When CdZn₃Te₂Se₂ [Amm2] is calculated with vdW-DF3-opt1, the enthalpy of formation is -0.48 eV/atom.
When Ag₂InGaSe₄ (silver indium gallium selenide) [I4̄] is calculated with DFT-PBEsol, the enthalpy of formation is -0.39 eV/atom.